We ran r2SCAN on BaSiF6 [Fm-3m, #225] ((001) biaxial strain, ε = +3%) and found that its static relative permittivity is 5.
We ran LC-ωPBE on VRb2F4 [I4/mmm, #139] ((001) biaxial strain, ε = +1%) and found that its mean atomic volume is 18 Å3/atom.
We ran PBEsol on AlAgSe2 [P3m1, #156] (remark: doubtful) and found that its average high-frequency dielectric constant is 10.11 and its polarization-averaged long-wavelength refractive index is 3.179. Measurements on AlAgSe2 (chalcopyrite, I-42d) find a refractive index of 2.47.
When La4Pt4MgCd [C2/m] is calculated with SG4, the ΔEf is -0.9 eV/atom.
When Zr4CO [P2/m] is calculated with PBEsol, the N(E) within ~0.2 eV of EF is 0.940 states/eV per atom, the modulus of rigidity (Hill average) is 46.70 GPa, the E_Hill is 126.6 GPa, the Poisson's ratio (Voigt–Reuss–Hill average) is 0.355, the isotropic aggregate VP is 5.570 km/s and the transverse elastic wave velocity in the polycrystal is 2.638 km/s.
When CoTeO [P4/nmm, #129] is calculated with HSE06, the calculated band gap is 0.0 eV.
When Hg3Te2F2 [I2_13, #199] is calculated with HSE06, the calculated minimum direct band gap is 2.189 eV.
When ordered PbZnS0.5Te1.5 [Pm, #6] is calculated with PBEsol, the calculated band gap is 0.3 eV.
We ran HISS on Ba2ZnTe2F2 [P-4m2] (+3.38% shear strain between [001] and [100]) and found that its calculated minimum direct band gap is 2.700 eV.
We ran r2SCAN on ordered Mg0.75Zn0.25O [Pmmm, #47] (8 GPa) and found that its distance from Mg to its farthest first-shell neighbor is 2.082 Å and its ΔV/V0 is -4.083 %.
We ran BLYP on SnCdAsSb [R3m, #160] (uniaxial [0001] strain of +1.5%) and found that its mean atomic volume is 35 Å3/atom.
When Al2CaS4 [I422, #97] is calculated with HISS, the incompressibility is 44 GPa.
We ran HSE06 on Y2CN2O2 [P-3m1] and found that its calculated band gap is 5.2 eV.
When PdBaSi3 [I4mm, #107] is calculated with AM05, the calculated band gap is 0.0 eV.
We ran r2SCAN on stannite-type CdCu2SiTe4 (uniaxial [100] strain of -3%) and found that its lowest ω_opt(Γ) (< 0 if imaginary) is 43.55 cm-1.
We ran PBEsol+DMFT on Al2Nb [P6/mmm, #191] and found that its long-time d-shell moment in the paramagnet (maximum over sites) is 0.182 Bohr magnetons, its highest instantaneous on-site magnetic moment of the d electrons is 1.766 Bohr magnetons and its quasiparticle mass enhancement factor m*/mb is 1.133.